Relaxed structures from a DFT study of SiF3 adsorbed on Ru/Si-terminated CsCl-type RuSi(110) precovered with 12.3 F per nm²

They can include metastable forms and reference structures, such as a clean host or a free molecule. Learned potentials proposed many of the starting structures, and made any amorphous part.

A slab (F15Ru32Si33), relaxed in rev-vdW-DF2 with the first 32 atoms held:
80
Lattice="10.1525 0 0 -3.3842 9.5719 0 0 0 22.5" pbc="T T F"
Ru 0.846 1.196 6
Si 3.384 1.196 6
Ru 5.922 1.196 6
Si 8.46 1.196 6
Si 0 3.59 6
Ru 2.538 3.59 6
Si 5.076 3.59 6
Ru 7.614 3.59 6
Ru -0.846 5.982 6
Si 1.692 5.982 6
Ru 4.23 5.982 6
Si 6.768 5.982 6
Si -1.692 8.375 6
Ru 0.846 8.375 6
Si 3.384 8.375 6
Ru 5.922 8.375 6
Si 0 0 8.072
Ru 2.538 0 8.072
Si 5.076 0 8.072
Ru 7.614 0 8.072
Ru -0.846 2.393 8.072
Si 1.692 2.393 8.072
Ru 4.23 2.393 8.072
Si 6.768 2.393 8.072
Si -1.692 4.786 8.072
Ru 0.846 4.786 8.072
Si 3.384 4.786 8.072
Ru 5.922 4.786 8.072
Ru -2.538 7.179 8.072
Si 0 7.179 8.072
Ru 2.538 7.179 8.072
Si 5.076 7.179 8.072
Ru 2.561 3.607 9.914
Ru 4.243 5.967 9.935
Ru 0.826 1.162 9.96
Ru 5.926 8.385 9.999
Si 3.287 1.24 10.097
Ru 5.852 1.214 10.133
Si 0.076 3.523 10.09
Ru -0.819 5.956 10.116
Si 8.372 1.165 10.214
Ru 7.621 3.659 10.156
Si 1.7 6.033 10.235
Si 3.402 8.305 10.176
Ru 0.87 8.422 10.174
Si 5.118 3.58 10.274
Si 6.76 6.026 10.261
Si -1.718 8.358 10.324
Ru -0.568 2.226 12.012
Ru 1.177 4.536 12.112
Si -1.262 4.56 12.141
Ru 5.455 5.085 12.123
Ru 3.025 6.797 12.11
Ru 4.212 9.401 12.07
Si 4.56 0.27 12.211
Ru 3.889 2.572 12.193
Ru 7.393 7.296 12.201
Ru 2.122 0.387 12.305
Si 6.528 9.48 12.792
Si 5.16 7.285 13.072
Si 3.342 4.676 13.243
Si 1.598 2.48 13.272
F -0.157 7.11 13.288
F 2.191 9.404 13.439
F 6.99 2.057 13.624
F 8.235 4.989 13.565
Si 5.52 2.694 13.933
Si 0.82 5.981 13.937
F 9.455 0.257 14.333
F 5.985 4.192 14.385
F 2.068 6.963 14.352
Si -1.236 9.062 14.612
F 5.083 7.267 14.678
F -2.102 7.677 14.72
F 1.411 2.699 14.847
F 3.382 4.717 14.85
F 0.22 8.764 15.198
F 5.042 2.004 15.281
F 0.211 5.542 15.328
F 1.512 0.359 15.778

A slab (F15Ru32Si33), relaxed in rev-vdW-DF2 with the first 32 atoms held:
80
Lattice="10.1525 0 0 -3.3842 9.5719 0 0 0 22.5" pbc="T T F"
Ru 0.846 1.196 6
Si 3.384 1.196 6
Ru 5.922 1.196 6
Si 8.46 1.196 6
Si 0 3.59 6
Ru 2.538 3.59 6
Si 5.076 3.59 6
Ru 7.614 3.59 6
Ru -0.846 5.982 6
Si 1.692 5.982 6
Ru 4.23 5.982 6
Si 6.768 5.982 6
Si -1.692 8.375 6
Ru 0.846 8.375 6
Si 3.384 8.375 6
Ru 5.922 8.375 6
Si 0 0 8.072
Ru 2.538 0 8.072
Si 5.076 0 8.072
Ru 7.614 0 8.072
Ru -0.846 2.393 8.072
Si 1.692 2.393 8.072
Ru 4.23 2.393 8.072
Si 6.768 2.393 8.072
Si -1.692 4.786 8.072
Ru 0.846 4.786 8.072
Si 3.384 4.786 8.072
Ru 5.922 4.786 8.072
Ru -2.538 7.179 8.072
Si 0 7.179 8.072
Ru 2.538 7.179 8.072
Si 5.076 7.179 8.072
Ru 0.85 1.168 10.036
Ru 5.925 1.162 10.009
Ru -0.879 5.935 10.017
Ru 4.228 5.954 10.046
Ru 0.836 8.379 10.031
Ru 7.56 3.541 10.06
Si 0.042 3.578 10.123
Ru 2.568 3.604 10.051
Si 5.08 3.561 10.125
Si -1.636 8.32 10.092
Si 3.409 8.383 10.132
Ru 5.876 8.41 10.086
Si 8.441 1.245 10.185
Si 3.337 1.195 10.267
Si 6.723 6.028 10.253
Si 1.643 6.058 10.257
Ru -0.806 2.532 12.04
Ru -2.448 7.268 12.015
Si 10.084 0.108 12.1
Ru 4.378 2.302 12.066
Ru 0.802 4.796 12.071
Ru 5.941 4.774 12.118
Ru 2.617 7.303 12.095
Ru -0.938 9.564 12.137
Ru 7.585 0.152 12.225
Si 6.849 2.408 12.287
Si 3.454 4.779 12.277
Si -1.585 4.999 12.53
Si 1.65 9.471 12.686
Si 0.78 6.699 13.476
F -0.594 7.684 13.615
F 1.247 2.833 13.734
F 6.565 3.179 13.784
Si 2.26 1.541 13.901
F 3.14 4.752 13.9
Si 5.581 6.259 13.946
F 4.269 7.269 13.859
F -1.677 5.014 14.171
F 6.788 7.328 14.245
F 3.659 2.302 14.32
F 1.393 9.41 14.307
Si 8.044 0.797 14.546
F 9 2.111 14.624
F 1.058 6.485 15.028
F 1.774 0.877 15.262
F 5.427 5.525 15.342
F 5.496 9.265 15.333
F 6.812 1.119 15.493

A slab (F15Ru32Si33), relaxed in rev-vdW-DF2 with the first 32 atoms held:
80
Lattice="10.1525 0 0 -3.3842 9.5719 0 0 0 22.5" pbc="T T F"
Ru 0.846 1.196 6
Si 3.384 1.196 6
Ru 5.922 1.196 6
Si 8.46 1.196 6
Si 0 3.59 6
Ru 2.538 3.59 6
Si 5.076 3.59 6
Ru 7.614 3.59 6
Ru -0.846 5.982 6
Si 1.692 5.982 6
Ru 4.23 5.982 6
Si 6.768 5.982 6
Si -1.692 8.375 6
Ru 0.846 8.375 6
Si 3.384 8.375 6
Ru 5.922 8.375 6
Si 0 0 8.072
Ru 2.538 0 8.072
Si 5.076 0 8.072
Ru 7.614 0 8.072
Ru -0.846 2.393 8.072
Si 1.692 2.393 8.072
Ru 4.23 2.393 8.072
Si 6.768 2.393 8.072
Si -1.692 4.786 8.072
Ru 0.846 4.786 8.072
Si 3.384 4.786 8.072
Ru 5.922 4.786 8.072
Ru -2.538 7.179 8.072
Si 0 7.179 8.072
Ru 2.538 7.179 8.072
Si 5.076 7.179 8.072
Ru 0.853 1.171 9.952
Ru 2.554 3.613 9.981
Ru -0.862 5.983 10.025
Ru 4.256 5.993 10.016
Ru 5.9 1.155 10.065
Si 3.346 1.27 10.121
Si 8.482 1.285 10.109
Si 0.105 3.641 10.146
Ru 7.658 3.619 10.068
Ru 5.981 8.391 10.08
Si 5.109 3.595 10.188
Si 1.748 6.065 10.181
Ru 0.789 8.427 10.201
Si 3.522 8.408 10.225
Si 6.726 6.026 10.254
Si -1.659 8.386 10.293
Ru -0.505 2.312 11.949
Ru 7.664 0.299 11.986
Ru 0.962 4.877 12.031
Ru 2.688 7.225 12.024
Ru 4.162 2.528 12.137
Ru 5.864 4.792 12.139
Si 8.455 4.704 12.156
Si 4.574 0.164 12.279
Ru 2.197 0.381 12.252
Ru -2.445 7.124 12.282
Si 6.647 9.324 12.396
Si 3.453 4.92 12.69
Si 1.807 2.712 12.836
F 4.334 7.518 13.541
F 8.681 3.922 13.635
Si 5.806 6.706 13.575
F 1.858 8.922 13.586
F 7.014 1.667 13.664
F 5.735 9.546 13.81
Si 5.611 2.506 14.001
F 0.405 6.081 13.971
Si -1.127 6.684 14.175
F 6.245 3.993 14.318
F 3.313 5.132 14.312
F 1.529 2.915 14.438
Si 2.211 0.142 14.579
F -0.513 8.088 15.044
F 5.882 6.567 15.16
F -2.504 9.547 15.439
F 5.376 2.013 15.488
F -1.606 5.919 15.479
F 3.181 0.919 15.555

A slab (F12Ru32Si32), relaxed in rev-vdW-DF2 with the first 32 atoms held:
76
Lattice="10.1525 0 0 -3.3842 9.5719 0 0 0 22.5" pbc="T T F"
Ru 0.846 1.196 6
Si 3.384 1.196 6
Ru 5.922 1.196 6
Si 8.46 1.196 6
Si 0 3.59 6
Ru 2.538 3.59 6
Si 5.076 3.59 6
Ru 7.614 3.59 6
Ru -0.846 5.982 6
Si 1.692 5.982 6
Ru 4.23 5.982 6
Si 6.768 5.982 6
Si -1.692 8.375 6
Ru 0.846 8.375 6
Si 3.384 8.375 6
Ru 5.922 8.375 6
Si 0 0 8.072
Ru 2.538 0 8.072
Si 5.076 0 8.072
Ru 7.614 0 8.072
Ru -0.846 2.393 8.072
Si 1.692 2.393 8.072
Ru 4.23 2.393 8.072
Si 6.768 2.393 8.072
Si -1.692 4.786 8.072
Ru 0.846 4.786 8.072
Si 3.384 4.786 8.072
Ru 5.922 4.786 8.072
Ru -2.538 7.179 8.072
Si 0 7.179 8.072
Ru 2.538 7.179 8.072
Si 5.076 7.179 8.072
Ru 5.905 1.191 9.97
Ru 7.621 3.603 9.974
Ru -0.852 5.972 10.009
Ru 4.234 5.967 10.039
Ru 0.851 8.396 10.033
Ru 0.868 1.197 10.05
Si 0.013 3.56 10.126
Ru 2.583 3.634 10.103
Si -1.641 8.304 10.099
Ru 5.931 8.41 10.073
Si 8.406 1.281 10.191
Si 5.126 3.539 10.161
Si 6.753 6.038 10.234
Si 3.437 8.397 10.168
Si 3.357 1.222 10.291
Si 1.644 6.053 10.263
Si 10.033 0.132 12.081
Ru 7.472 0.164 12.067
Ru 4.499 2.255 12.121
Ru -0.861 2.525 12.085
Ru 0.676 4.829 12.066
Ru 6.049 4.752 12.109
Ru -2.439 7.235 12.05
Ru 2.566 7.278 12.1
Ru -0.945 9.549 12.13
Si 3.576 4.658 12.231
Si 1.618 9.439 12.681
Si -1.682 4.914 12.773
Si 6.923 2.532 12.857
Si 0.746 6.698 13.509
F -0.612 7.715 13.652
F 1.039 2.643 13.822
F 3.008 4.664 13.78
F 4.246 7.154 13.819
Si 2.169 1.442 13.943
Si 5.57 6.14 13.988
F 6.681 7.331 14.273
F 1.555 9.423 14.323
F 3.515 2.258 14.384
F -1.622 5.018 14.409
F 6.933 2.41 14.476
F 1.036 6.484 15.059
F 1.727 0.686 15.274
F 5.347 5.51 15.428
